DFT results

Within r2SCAN on HSE06 geometries, a P substitutional on O (P_O) in alpha-quartz silica (charge 0, spin 1/2, about C1 symmetry, nucleus: O with 2 Si at 1.61 Å, 2.97 Å from the atom with the most spin) is found to have a quadrupolar coupling constant χ of oxygen-17 of -5.34 MHz and a net unpaired spin inside the atomic Voronoi polyhedron of 0.020 electrons.
Fe on Hf's site in HfZrO4 [Pc] (polar orthorhombic phase, Hf and Zr in alternate (001) planes, charge 0, spin 3, about C1 symmetry, nucleus: O with 1 Fe at 2.09 Å, 1 Hf at 2.31 Å and 1 Zr at 2.32 Å, 2.09 Å from the atom with the most spin) was studied in r2SCAN on HSE06 geometries (remark: a lower, rearranged state exists), where its quadrupolar coupling constant χ of oxygen-17 equals -11.6 MHz and its net unpaired spin inside the atomic Voronoi polyhedron equals 0.827 electrons.
Within r2SCAN on HSE06 geometries, a P substitutional on Hf (P_Hf) in monoclinic hafnium oxide (charge 0, spin 1/2, about C1 symmetry, nucleus: O with 1 P at 1.57 Å and 2 Hf at 2.22 to 2.26 Å, 1.57 Å from the atom with the most spin) (remark: this charge is never the stable one) is found to have a quadrupolar coupling constant χ of oxygen-17 of -5.55 MHz and a net unpaired spin inside the atomic Voronoi polyhedron of 0.088 electrons.
Within r2SCAN on HSE06 geometries, Hf on In's site next to a vacancy of Ga in InGaZnO4 [P2/m] (Ga and Zn ordered in rows, charge -1, spin 1/2, on the In site with 6 O at a mean 2.19 Å, about C1 symmetry, nucleus: O with 2 Zn at 1.96 Å and 1 Ga at 2.17 Å, with the most spin) is found to have a quadrupolar coupling constant χ of oxygen-17 of -12.2 MHz and a net unpaired spin inside the atomic Voronoi polyhedron of 0.779 electrons.
The Al–O complex (Al_Ga–O_i) in β-gallium oxide [C2/m, #12] (charge +1, spin 1/2, on the Ga site with 6 O at a mean 2.00 Å, about C1 symmetry, nucleus: O with 3 Ga at 1.89 to 2.09 Å and 1 Al at 1.96 Å, 2.54 Å from the atom with the most spin) was studied in r2SCAN on HSE06 geometries, where its quadrupolar coupling constant χ of oxygen-17 equals -2.76 MHz and its net unpaired spin inside the atomic Voronoi polyhedron equals 0.016 electrons.
Within r2SCAN on HSE06 geometries, a Fe substitutional on Ti (Fe_Ti) in rutile (titanium dioxide) (charge -2, spin 2, about D2h symmetry, nucleus: O with 2 Ti at 1.88 Å and 1 Fe at 2.04 Å, 2.04 Å from the atom with the most spin, mean of 2 alike) is found to have a quadrupolar coupling constant χ of oxygen-17 of -1.74 MHz and a net unpaired spin inside the atomic Voronoi polyhedron of 0.048 electrons.
Within r2SCAN on HSE06 geometries, the F–vacancy complex (F_O–V_N) in Si2N2O (disilicon dinitride oxide) [Cmc2_1, #36] (charge -1, spin 1/2, about C1 symmetry, nucleus: O with 2 Si at 1.63 to 1.64 Å, 4.39 Å from the atom with the most spin) is found to have a quadrupolar coupling constant χ of oxygen-17 of -5.42 MHz and a net unpaired spin inside the atomic Voronoi polyhedron of 0.009 electrons.
Ru on In's site in bixbyite In2O3 [Ia-3] (charge +2, spin 3/2, on the In site with 6 O at a mean 2.18 Å, about S6 symmetry, nucleus: O with 4 In at 2.11 to 2.25 Å, 4.01 Å from the atom with the most spin, mean of 6 alike) was studied in r2SCAN on HSE06 geometries, where its quadrupolar coupling constant χ of oxygen-17 equals 1.67 MHz and its net unpaired spin inside the atomic Voronoi polyhedron equals 0.005 electrons.